Computed values

WC gives a Re atom occupying a Nb lattice site ($\mathrm{Re_{Nb}}$) in sulvanite-type copper niobium selenide (1/4 substitution) a net spin magnetization integrated over the cell of 2 Bohr magnetons and a largest atomic spin magnetic moment of 1.022 Bohr magnetons. DFT (PBEsol) gives Ti$_6$BGaSi [P$\bar{6}$] an energy of mixing ΔE$_{mix}$ (reference states: Ti$_6$BSi$_2$ and Ti$_6$BGa$_2$, both in space group P$\bar{6}$2m) of 0.238 meV/atom. PW91 gives the (0001) Pb$_3$Sn surface [P6$_3$/mmc] (d$_{slab}$ = 8.5 Å) an average DOS within approximately ±0.2 eV of the Fermi level of 0.906 states/eV per atom. DFT (PBEsol) predicts that the (111) surface of diamond-cubic Ge [Fd-3m] (13.1 Å film, hydrogen-capped) has a theoretical smallest direct gap of 0.340 eV. DFT-LDA gives FeSi-type RuSi [P213] an a of 4.664 Å. Experiment gives it a = 4.703 Å (FeSi type). DFT (PBEsol) predicts that LaPdPt$_4$ [Cmmm] has a mean separation ⟨d⟩ between platinum and its 6 closest neighbors of 2.680 Å. r2SCAN meta-GGA predicts that 2H-SiC [P63mc] (under -0.75% of biaxial strain in the (0001) plane) has an a of 3.052 Å and a length of lattice vector c of 5.055 Å. Measurements on unstrained SiC (α, wurtzite, P63mc) find a = 3.081, c = 5.039 Å. DFT (PBE) gives the (010) WTiO$_4$ surface [Cmmm] (d$_{slab}$ = 6.9 Å) a γ$_{surf}$ of 0.70 J/m². PET-OMAD-S (machine-learned potential) predicts that the (100) ordered ZnS$_{0.4}$Se$_{0.6}$ surface [I$\bar{4}$m2] (d$_{slab}$ = 6.0 Å) has a γ$_{surf}$ of 0.46 J/m². DFT (PBEsol) gives C$_2$Si$_3$ [Cm] a mean atomic volume of 11.7 A^3/atom. DFT (PBEsol) predicts that an Au atom occupying a Ge lattice site ($\mathrm{Au_{Ge}}$) (site 1 of 2) in SnGe$_2$SeTe$_2$ [Cm] (1/8 substitution) has a substitution energy E$_{sub}$ of 0.68 eV. DFT (PBE) predicts that a Nb atom occupying a Hf lattice site ($\mathrm{Nb_{Hf}}$) in HfZrSi$_2$O$_8$ [I$\bar{4}$m2] (1/4 substitution) has an a of 6.666 Å, a length of lattice vector c of 6.002 Å, a ⟨d$_{NN}$⟩ (dopant site, 8-fold coordination) of 2.188 Å and a relative change in volume per atom of -0.159 %. HSE06@PBE predicts that a Se atom occupying a S lattice site ($\mathrm{Se_{S}}$) in orthorhombic silicon disulfide [Ibam] (1/24 substitution) has a theoretical largest E$_g$ near the Fermi energy of 3.611 eV and a theoretical occupied-unoccupied gap of 3.611 eV. RPBE gives the (100) surface of Al3P2As [Pmn21] (3.9 Å film) a CBM depth below vacuum of 3.64 eV. DFT (PBE) gives InGaPSb [P3m1] an a of 4.274 Å and a length of lattice vector c of 7.169 Å. PBE+D3(BJ) gives a two-dimensional (2D) nanosheet of Janus SnSSe [P3m1] (1L nanosheet) (remark: doubtful) a CBM depth below vacuum of 5.36 eV. DFT (PBEsol) predicts that ZrVC$_2$ [R$\bar{3}$m] has an a of 3.113 Å, a length of lattice vector c of 15.21 Å, a theoretical density of 6.488 g/cm^3, a ⟨d$_{NN}$⟩ of 2.162 Å and a minimum nearest-neighbour distance of 2.122 Å. DFT (PBE) gives In$_5$Al$_2$P$_6$As [Imm2] a bulk elastic modulus of 64 GPa. DFT (PBE) gives the (10$\bar{1}$0) omega-phase titanium surface (d$_{slab}$ = 18.5 Å) a ⟨d$_{NN}$⟩ of 2.670 Å, a slab thickness between the outermost nuclei of 16.88 Å and a minimum nearest-neighbour distance of 2.581 Å. r2SCAN+rVV10 gives SnPS$_3$ [R$\bar{3}$] an a of 6.583 Å, a length of lattice vector c of 19.17 Å, a theoretical density of 3.405 g/cm^3, a ⟨d$_{NN}$⟩ of 2.205 Å and an average spacing between neighboring layers of 6.389 Å. Experimentally, SnPS3 (monoclinic, Pc) has a density of 3.574 g/cm³ (single crystal, calculated from X-ray cell). DFT (PBE) gives a Zn atom occupying an Al lattice site ($\mathrm{Zn_{Al}}$) (next to 6 Al and 6 Ti) in r-TiAl$_2$ (1/16 substitution) a substitution energy E$_{sub}$ of 0.31 eV. DFT (PBEsol) predicts that Cr3Si-type Ti$_3$Pt has an a of 4.979 Å. Measurements on Ti3Pt (Pm-3n) find a = 5.033 Å (A15). PW91 gives the (100) Co$_2$Cu surface [I4/mmm] (d$_{slab}$ = 6.4 Å) a magnetic moment per atom of 1.15 Bohr magnetons per atom. r2SCAN+D3(BJ) predicts that a (100) slab of MgZn$_2$Te$_3$ (approximately 11 Å thick, {110} in cubic notation, with sulfur replacing the outermost tellurium) has a CBM depth below vacuum of 3.73 eV.